We ran DFT (r2SCAN) on intermetallic La$_{3}$Rh$_{8}$Pt (R$\bar{3}$m, no. 166) and found that its reflectivity (450 nm) is 57 %, its reflectivity (550 nm) is 62 %, its reflectivity (633 nm) is 66 % and its reflectivity (650 nm) is 67 %.